First-principles data

We ran r²SCAN+rVV10 on the reaction Hf-O + NH3 → Hf-NH2 + H-O of one molecule with one Hf-O bond in non-crystalline Hf2Si2O5N2 (at one 2.33 Å bond picked as typical, with the attacked Hf bonded to 5 O and 2 N, and the leaving O to 1 Si and 2 Hf at angles of 87° and 108° to the bond, at the transition state) (remark: a learned potential made the glass; other bonds change too; the attacked bond doesn't fully break) and found that its partial charge of the attacked hafnium from Bader analysis is 2.56 e, its atoms-in-molecules (AIM) net charge of the leaving oxygen is -1.48 e, its AIM charge on the nitrogen atom from the reactant molecule is -1.47 e and its Bader charge of the transferred hydrogen is 0.61 e.
We ran r²SCAN+rVV10 on the reaction Hf-O + H2 → Hf-H + H-O of one molecule with one Hf-O bond in amorphous HfAl2O5 (at one 2.11 Å bond picked as typical, with the attacked Hf bonded to 8 O, and the leaving O to 2 Al and 1 Hf at angles of 106° and 113° to the bond, in the product) (remark: a learned potential made the glass; other bonds change too; the attacked bond doesn't fully break) and found that its partial charge of the attacked hafnium from Bader analysis is 2.59 e, its atoms-in-molecules (AIM) net charge of the leaving oxygen is -1.50 e, its QTAIM charge of the molecule's attacking H atom is -0.53 e and its Bader charge of the transferred hydrogen is 0.64 e.